Mg$_4$ZnIn$_5$ [P4/mmm] | PET-OMat-S (machine-learned potential) (remark: doubtful: it relaxed to a cell whose proportions differ from the given one's by over 8%) | formation energy from the elements -0.06 eV/atom